FeRbSiO4 (P63, no. 173), start: r²SCAN
functional: spin-polarised G₀W₀@r2SCAN (with r2SCAN+U's spin-orbit coupling added)
fundamental gap from one-shot GW on top of r2SCAN with SOC included: 5.24 eV
CBM spin splitting (G0W0+SOC, r²SCAN starting point): 0.00 eV
r2SCAN+G0W0+SOC separation between the conduction band edge and the lowest unoccupied d state: 0.00 eV

Mn3Fe4F18 (I-43m), start: r²SCAN
functional: spin-polarised G₀W₀@r2SCAN (with r2SCAN+U's spin-orbit coupling added)
fundamental gap from one-shot GW on top of r2SCAN with SOC included: 4.33 eV
CBM spin splitting (G0W0+SOC, r²SCAN starting point): 2.91 eV
r2SCAN+G0W0+SOC separation between the conduction band edge and the lowest unoccupied d state: 0.00 eV

Fe2ZnTe4 (I-4, no. 82), start: r²SCAN
functional: spin-polarised G₀W₀@r2SCAN (with r2SCAN+U's spin-orbit coupling added)
fundamental gap from one-shot GW on top of r2SCAN with SOC included: 0.83 eV
CBM spin splitting (G0W0+SOC, r²SCAN starting point): 0.00 eV
r2SCAN+G0W0+SOC separation between the conduction band edge and the lowest unoccupied d state: 0.00 eV